Simulation summary

PBEsol+DMFT run on CrVO4-type InVO4 finished: long-time d-shell moment in the paramagnet (maximum over sites) = 0.000 Bohr magnetons, largest instantaneous d-electron local moment = 1.478 Bohr magnetons
PBEsol+DMFT run on CrTaAs2 in P-3m1 finished: long-time d-shell moment in the paramagnet (maximum over sites) = 3.247 Bohr magnetons, largest instantaneous d-electron local moment = 3.512 Bohr magnetons
PBEsol+DMFT run on Zr2Ti3VO2 in Imm2, -3.6% uniaxial strain along [010], other dimensions held finished: long-time d-shell moment in the paramagnet (maximum over sites) = 0.338 Bohr magnetons, largest instantaneous d-electron local moment = 1.923 Bohr magnetons, m*/m_band = 1.217
PBEsol+DMFT run on Ti4Al in I4/m, constrained to the Zr4Al lattice finished: long-time d-shell moment in the paramagnet (maximum over sites) = 0.402 Bohr magnetons, largest instantaneous d-electron local moment = 1.723 Bohr magnetons, m*/m_band = 1.460
PBEsol+DMFT run on ZrNbAl in I4/mmm finished: long-time d-shell moment in the paramagnet (maximum over sites) = 0.103 Bohr magnetons, largest instantaneous d-electron local moment = 1.745 Bohr magnetons, m*/m_band = 1.056
PBEsol+DMFT run on Co2Zn2Ge in P-3m1, under uniaxial strain of -2.4% in the [11-20] direction finished: long-time d-shell moment in the paramagnet (maximum over sites) = 0.173 Bohr magnetons, largest instantaneous d-electron local moment = 1.351 Bohr magnetons, m*/m_band = 1.370
PBEsol+DMFT run on La2CoIrGe2 in P-4m2 finished: long-time d-shell moment in the paramagnet (maximum over sites) = 0.626 Bohr magnetons, largest instantaneous d-electron local moment = 1.503 Bohr magnetons, m*/m_band = 1.813
PBEsol+DMFT run on Hf2TaNbGe2 in Immm finished: long-time d-shell moment in the paramagnet (maximum over sites) = 0.048 Bohr magnetons, largest instantaneous d-electron local moment = 1.688 Bohr magnetons, m*/m_band = 1.023
PBEsol+DMFT run on CaMnSi2O6 in R-3 finished: long-time d-shell moment in the paramagnet (maximum over sites) = 4.872 Bohr magnetons, largest instantaneous d-electron local moment = 4.885 Bohr magnetons
PBEsol+DMFT run on Sc3RuRh2Ga3 in P-62m finished: long-time d-shell moment in the paramagnet (maximum over sites) = 0.070 Bohr magnetons, largest instantaneous d-electron local moment = 1.463 Bohr magnetons, m*/m_band = 1.041
PBEsol+DMFT run on MnRh2Al3 in P4/mmm, (001) plane strained biaxially by +0.75% finished: long-time d-shell moment in the paramagnet (maximum over sites) = 2.425 Bohr magnetons, largest instantaneous d-electron local moment = 2.874 Bohr magnetons
PBEsol+DMFT run on YCo3B2 in P6/mmm finished: long-time d-shell moment in the paramagnet (maximum over sites) = 0.134 Bohr magnetons, largest instantaneous d-electron local moment = 1.421 Bohr magnetons, m*/m_band = 1.333
PBEsol+DMFT run on La2Mn2O3Te2 in Immm finished: long-time d-shell moment in the paramagnet (maximum over sites) = 4.771 Bohr magnetons, largest instantaneous d-electron local moment = 4.795 Bohr magnetons
PBEsol+DMFT run on Co3Ni2 in C2/m finished: long-time d-shell moment in the paramagnet (maximum over sites) = 1.006 Bohr magnetons, largest instantaneous d-electron local moment = 1.675 Bohr magnetons, m*/m_band = 2.562
PBEsol+DMFT run on RuIrGa2 in Fm-3m finished: long-time d-shell moment in the paramagnet (maximum over sites) = 0.059 Bohr magnetons, largest instantaneous d-electron local moment = 1.420 Bohr magnetons, m*/m_band = 1.084
PBEsol+DMFT run on MnPb in P2_13 finished: long-time d-shell moment in the paramagnet (maximum over sites) = 3.728 Bohr magnetons, largest instantaneous d-electron local moment = 3.820 Bohr magnetons
PBEsol+DMFT run on Cr2NiPtN in P4/mmm finished: long-time d-shell moment in the paramagnet (maximum over sites) = 3.048 Bohr magnetons, largest instantaneous d-electron local moment = 3.380 Bohr magnetons
PBEsol+DMFT run on FeCo2AlC in P4/mmm, (100) plane strained biaxially by -2% finished: long-time d-shell moment in the paramagnet (maximum over sites) = 0.551 Bohr magnetons, largest instantaneous d-electron local moment = 1.786 Bohr magnetons, m*/m_band = 1.787
PBEsol+DMFT run on Sr2RuAgN in P4/mmm finished: long-time d-shell moment in the paramagnet (maximum over sites) = 0.098 Bohr magnetons, largest instantaneous d-electron local moment = 1.467 Bohr magnetons, m*/m_band = 1.118
PBEsol+DMFT run on TiRu7 in Fm-3m finished: long-time d-shell moment in the paramagnet (maximum over sites) = 0.126 Bohr magnetons, largest instantaneous d-electron local moment = 1.593 Bohr magnetons, m*/m_band = 1.214
PBEsol+DMFT run on CdMnP in P4/nmm finished: long-time d-shell moment in the paramagnet (maximum over sites) = 3.144 Bohr magnetons, largest instantaneous d-electron local moment = 3.373 Bohr magnetons
PBEsol+DMFT run on ZrPtRuZn in F-43m finished: long-time d-shell moment in the paramagnet (maximum over sites) = 0.052 Bohr magnetons, largest instantaneous d-electron local moment = 1.412 Bohr magnetons, m*/m_band = 1.065
PBEsol+DMFT run on RuPb2 in I4/mcm, under 6 GPa finished: long-time d-shell moment in the paramagnet (maximum over sites) = 0.175 Bohr magnetons, largest instantaneous d-electron local moment = 1.481 Bohr magnetons, m*/m_band = 1.197
PBEsol+DMFT run on Rh3Zn in Pmmm finished: long-time d-shell moment in the paramagnet (maximum over sites) = 0.152 Bohr magnetons, largest instantaneous d-electron local moment = 1.286 Bohr magnetons, m*/m_band = 1.245
PBEsol+DMFT run on Y2Ni2In in Immm finished: long-time d-shell moment in the paramagnet (maximum over sites) = 0.071 Bohr magnetons, largest instantaneous d-electron local moment = 1.006 Bohr magnetons, m*/m_band = 1.207
PBEsol+DMFT run on Pt2FePd5 in I4/mmm finished: long-time d-shell moment in the paramagnet (maximum over sites) = 3.104 Bohr magnetons, largest instantaneous d-electron local moment = 3.206 Bohr magnetons
PBEsol+DMFT run on ZrNbGa2Sb2 in P4mm finished: long-time d-shell moment in the paramagnet (maximum over sites) = 0.142 Bohr magnetons, largest instantaneous d-electron local moment = 1.756 Bohr magnetons, m*/m_band = 1.048
PBEsol+DMFT run on FeCo2PtB2 in Fmm2 finished: long-time d-shell moment in the paramagnet (maximum over sites) = 1.590 Bohr magnetons, largest instantaneous d-electron local moment = 2.218 Bohr magnetons, m*/m_band = 2.439
PBEsol+DMFT run on HfVN2 in Pmmn (remark: not the ground state) finished: long-time d-shell moment in the paramagnet (maximum over sites) = 1.496 Bohr magnetons, largest instantaneous d-electron local moment = 2.188 Bohr magnetons, m*/m_band = 3.466
PBEsol+DMFT run on HfCr2N in P4/nmm, constrained to the HfV2N lattice finished: long-time d-shell moment in the paramagnet (maximum over sites) = 0.553 Bohr magnetons, largest instantaneous d-electron local moment = 2.214 Bohr magnetons, m*/m_band = 1.637
PBEsol+DMFT run on WCo in P4/mmm finished: long-time d-shell moment in the paramagnet (maximum over sites) = 0.157 Bohr magnetons, largest instantaneous d-electron local moment = 1.469 Bohr magnetons, m*/m_band = 1.277
PBEsol+DMFT run on Nb2AuC in P6_3/mmc finished: long-time d-shell moment in the paramagnet (maximum over sites) = 0.048 Bohr magnetons, largest instantaneous d-electron local moment = 1.695 Bohr magnetons, m*/m_band = 1.076